DFT results

r2SCAN+rVV10 with HSE06 band edges gives Ag(111) on top of Al5C3N(0001) (remark: this method failed a lab check: a barrier's change between two metals on one substrate) an electron barrier of 0.844 eV and a hole barrier of 1.46 eV.

r2SCAN+rVV10 with HSE06 band edges gives TaRu(101) on top of Hf2N2S(0001) (remark: this method failed a lab check: a barrier's change between two metals on one substrate) an electron barrier of 0.0292 eV and a hole barrier of 1.72 eV.

r2SCAN+rVV10 with HSE06 band edges gives I4/mmm ZrH2(101) on P63/mmc ScAl3C3(0001), fit 2 (remark: this method failed a lab check: a barrier's change between two metals on one substrate) an electron barrier of 0.678 eV and a hole barrier of 0.0523 eV.

r2SCAN+rVV10 with HSE06 band edges gives CuAl2(110) on top of hexagonal CdS(0001)A (remark: this method failed a lab check: a barrier's change between two metals on one substrate) an electron barrier of 0.367 eV and a hole barrier of 1.82 eV.

r2SCAN+rVV10 with HSE06 band edges gives P-3m1 Ag2F(01-11) on F-43m CdSe(110) (remark: this method failed a lab check: a barrier's change between two metals on one substrate) an electron barrier of -0.0669 eV and a hole barrier of 1.46 eV.

r2SCAN+rVV10 with HSE06 band edges predicts that LaPb3(110) on top of La2SiO5(100) (remark: this method failed a lab check: a barrier's change between two metals on one substrate) has an electron barrier of 1.56 eV and a hole barrier of 4.68 eV.

r2SCAN+rVV10 with HSE06 band edges predicts that Fm-3m Au(100) on Pm-3m BaSnO3(100) (remark: this method failed a lab check: a barrier's change between two metals on one substrate) has an electron barrier of 0.631 eV and a hole barrier of 1.95 eV.

r2SCAN with HSE06 band edges gives the interface between Ag and In2AsP(110) (remark: this method failed a lab check: a barrier's change between two contacts on one III–V crystal; this method failed a lab check: a barrier's change between two nitrides or other such compounds on Si or Ge) an electron barrier of 0.111 eV and a hole barrier of 0.639 eV.

r2SCAN with hybrid band edges predicts that amorphous Al0.9B0.1O0.33N0.78 on GaN (remark: a learned potential made the glass; this method failed a lab check: barrier for electrons) has an electron barrier of 1.57 eV.

r2SCAN+rVV10 with HSE06 band edges predicts that TbHg(110) on top of Sr3P2O8(01-12), coincidence cell 2 (remark: this method failed a lab check: a barrier's change between two metals on one substrate; 4f levels left out) has an electron barrier of 2.53 eV and a hole barrier of 5.01 eV.

r2SCAN+rVV10 with HSE06 band edges gives Mo2C(101) on top of LuVO4(100) (remark: this method failed a lab check: a barrier's change between two metals on one substrate) an electron barrier of 0.501 eV and a hole barrier of 3.92 eV.

r2SCAN+rVV10 with HSE06 band edges gives Pnma NiSi(001) on P3121 GeO2(10-10) (remark: this method failed a lab check: a barrier's change between two metals on one substrate) an electron barrier of 1.56 eV and a hole barrier of 3.88 eV.